Within SevenNet-0 (machine-learned potential), MnCo2Pt5Ni2 in P2/m is found to have a bulk modulus of 184 GPa.
Within vdW-DF-cx, Mn6FeGaO2 in No. 225 (constrained to the Mn6FeGaN2 lattice) is found to have a calculated band gap of 0.00 eV.